DFT results

| Compound | Space group | System | Method | Remark | Result |
|---|---|---|---|---|---|
| an O vacancy with added NH near the interface of amorphous Al2O3 on amorphous InGaZnO4 | - | 6.4 Å into the amorphous InGaZnO4 from interface 1 | HSE06 | one site in one model; a metastable level; the glass itself may hold the carrier; the passivant doesn't stay bonded at the defect; this method missed its lab check | trap energy E<sub>T</sub> − E<sub>V</sub> for the +2/+1 transition, with respect to the a-InGaZnO<sub>4</sub> valence band 2.12 eV |
| amorphous InGaZnO4 of low density (4.75 g/cm³) | - | O atom (bonded to 1 In, 1 Ga and 1 Zn; 3.54 Å from the defect) at interstitial H (charge -1; as a hydroxyl; nearest metals Ga at 2.3 Å, In at 2.6 Å, Zn at 3.0 Å, Ga at 3.1 Å and In at 3.1 Å) | r²SCAN | not checked against measurements; a learned potential made the glass; metals trap two of the electrons, and in HSE06 such forms are almost never as stable as charge +1; without the cell's charged background, about 0.2 eV higher per unit of positive charge; with the core hole its sign may differ | O 1s XPS binding energy shift (initial-state approximation) referenced to the mean of all O sites in the defect-free film -0.32 eV; O 1s BE shift (initial state only, same atom, defective minus pristine) -0.68 eV |
| α-Ga2O3 | R-3c | interstitial N | DD-RSH-CAM | a lower state may be missing; an unsure finite-size correction; the host's gap may be too wide; this method missed its lab check | (5+/3+) charge transition level above the VBM 2.30 eV; (5+/3+) charge transition level below the CBM 3.60 eV |
| NbRh | No. 10 | - | TASK | not checked against measurements; the lattice has imaginary phonons at 295 K in one or more functionals | Sharvin conductance per unit area through the (111) plane 1.03 ×10¹⁵ S/m²; direction-averaged specific Sharvin conductance 0.968 ×10¹⁵ S/m² |
| gas-phase reaction HfI4 + SiH3NHSiH3 → Hf(N(SiH3)2)I3 + HI | - | second reactant: a molecular model of an imide bridge; surface modeled: silicon nitride | PBE0-D3(BJ)//ωB97X-D3(BJ) | not checked against measurements; another of the model's groups binds in the highest saddle, which may lie too low | enthalpy of activation at 298 K (singlet pathway, from separated reactants) 51.9 kJ mol⁻¹ |
| gaseous Ta(NtBu)(NMe2)3 | - | name: (tert-butylimido)tris(dimethylamido)tantalum | binary-encounter-Bethe (BEB) theory on Hartree-Fock orbitals with an ωB97M-V threshold | not checked against measurements; Hartree-Fock's electronic state may differ from DFT's | peak total electron-impact ionisation cross-section 40.2 Å²; incident electron energy at maximum ionization cross section 76 eV |
| Ru | P63/mmc | C trapped at a vacancy, C next to 5 Ru, including the vacancy's formation, C taken from diamond | r²SCAN | not checked against measurements | E<sub>sol</sub> (no ZPE) 3.49 eV |
| bulk SiGe (F-43m) in which 1.56% of the silicon sites are occupied by boron (impurity density 3.7×10²⁰ cm⁻³) | - | ordered alloy, periodic array of neutral dopants, at the undoped r2SCAN lattice, no spin-orbit coupling | LAK on r2SCAN geometries | the same calculation in HSE06 missed its lab check | optical effective mass m*<sub>opt</sub> (undoped host, rigid bands, same hole concentration) 0.314 m_e; unscreened ħω_p (undoped host, rigid bands, same hole concentration) 1.27 eV |